Simulation summary

## Al$_5$La [P6/mmm, No. 191]
r2SCAN+rVV10 results
ρ: 3.82 g/cm^3
energy above the convex hull of competing phases: 38 meV/atom
cohesive energy: 4.11 eV atom⁻¹
density of states at the Fermi energy: 0.49 per eV per atom